| Compound | Space group | Case | Functional | Remark | Result |
|---|---|---|---|---|---|
| alpha-Al2O3 | R-3c, No. 167 | C_Al center, net spin moment: 2 μB for charge +3, 1 μB for charge +2 | HSE06 | such values missed their lab check | effective phonon energy (charge +3, along the +3/+2 configuration coordinate) 55 meV; relaxation energy (charge +2, from the geometry of charge +3) 1.28 eV; Huang Rhys factor (charge +2, from the geometry of charge +3) 18; effective phonon energy (charge +2, along the +3/+2 configuration coordinate) 61 meV; emission width at 0 K (electron capture at charge +3) 0.62 eV |
| InGaZnO4 | P2/m, No. 10 | N_O–Si_Ga center, ordered cations, at the O site with nearest neighbours 2 Ga + 2 Zn (d_avg = 2.03 Å), spin moment 1 μB in the +3 charge state and 0 μB in the +2 charge state | HSE06 | the pair isn't bound at some charges; such values missed their lab check | effective phonon energy (charge +3, along the +3/+2 configuration coordinate) 29 meV; relaxation energy (charge +2, from the geometry of charge +3) 1.72 eV; Huang Rhys factor (charge +2, from the geometry of charge +3) 47; effective phonon energy (charge +2, along the +3/+2 configuration coordinate) 34 meV |
| monoclinic ZrO2 | P21/c, No. 14 | vanadium dopant on a Zr site, net spin moment: 1 μB for charge +2, 0 μB for charge +1 | r2SCAN | the same atoms are lower as another defect; one charge would lose its carrier to a band; such values missed their lab check | effective phonon energy (charge +2, along the +2/+1 configuration coordinate) 29 meV; relaxation energy (charge +1, from the geometry of charge +2) 1.02 eV; Huang Rhys factor (charge +1, from the geometry of charge +2) 24; effective phonon energy (charge +1, along the +2/+1 configuration coordinate) 36 meV; emission width at 0 K (electron capture at charge +2) 0.56 eV |
| MgO | - | N_O center, net spin moment: 1 μB for charge +2, 2 μB for charge +1 | r2SCAN | one charge is never the lowest (negative U); a lower electronic state was found; one vibration describes it poorly; one charge would lose its carrier to a band; such values missed their lab check | effective phonon energy (charge +2, along the +2/+1 configuration coordinate) 90 meV; Huang Rhys factor (charge +1, from the geometry of charge +2) 120; effective phonon energy (charge +1, along the +2/+1 configuration coordinate) 45 meV |
| monoclinic HfO2 | P21/c | Ba on Hf's site next to a vacancy of O, on the O site with 3 Hf neighbours at a mean 2.08 Å, net spin 1 μB at charge +1 and 0 μB at charge 0 | DD-r²SCAN | one charge is never the lowest (negative U); such values missed their lab check | effective phonon energy (charge +1, along the +1/0 configuration coordinate) 30 meV; relaxation energy (charge 0, from the geometry of charge +1) 1.42 eV; Huang Rhys factor (charge 0, from the geometry of charge +1) 38; effective phonon energy (charge 0, along the +1/0 configuration coordinate) 33 meV; emission width at 0 K (electron capture at charge +1) 0.58 eV |
| alpha-quartz SiO2 | P3221, No. 154 | F_O–H_i center, net spin moment: 1 μB for charge +1, 0 μB for charge 0 | HISS | one charge is never the lowest (negative U); one vibration describes it poorly; such values missed their lab check | effective phonon energy (charge +1, along the +1/0 configuration coordinate) 50 meV; Huang Rhys factor (charge 0, from the geometry of charge +1) 81; effective phonon energy (charge 0, along the +1/0 configuration coordinate) 53 meV; emission width at 0 K (electron capture at charge +1) 0.67 eV |
| bixbyite In2O3 | - | F_i center, net spin moment: 2 μB for charge +1, 1 μB for charge 0 | HISS | the same atoms are lower as another defect; such values missed their lab check | effective phonon energy (charge +1, along the +1/0 configuration coordinate) 25 meV; relaxation energy (charge 0, from the geometry of charge +1) 1.31 eV; Huang Rhys factor (charge 0, from the geometry of charge +1) 41; effective phonon energy (charge 0, along the +1/0 configuration coordinate) 29 meV; emission width at 0 K (electron capture at charge +1) 0.52 eV |